Computed values

Compound  Symmetry  Case  Method  Remark  Result
monoclinic Pr2Er3Se6  C2/m, no. 12  (131)-oriented surface  r2SCAN+rVV10  -  surface energy 0.7 J/m²
orthorhombic ZnSiAsP  I212121, no. 24  -  HSE  -  volume 20 Å³ per atom
rhombohedral Cu3Cr3Te8  R-3m, no. 166  -  r²SCAN  -  ratio of the second-greatest to the greatest of the three principal plasma energies 1; share of sunlight that a flat surface absorbs 56 %; transmittance of daylight through a film 10 nm thick 39 %; plasmonic quality −ε1/ε2 at 633 nm 0.00; reflectance at 633 nm 36 %; contrast of the reflectance between polarisations at 633 nm 2 points
triclinic Na2Mg5Si4O14  P-1, no. 2  -  r2SCAN+U  -  calculated band gap 4.8 eV
monoclinic AgCdAlTe3  Cm, no. 8  (100)-oriented surface  r²SCAN  may be polar  surface energy 0.3 J/m²
chalcopyrite CdSnP2  I-42d  -  r2SCAN+rVV10  -  volume 25 Å³ per atom
Sr2MnTaO6  C2/m  -  r2SCAN+U  -  energy of formation -3.1 eV per atom
triclinic Ca2Cu(PO4)2  P-1, no. 2  -  r2SCAN+U+rVV10  -  volume 13 Å³ per atom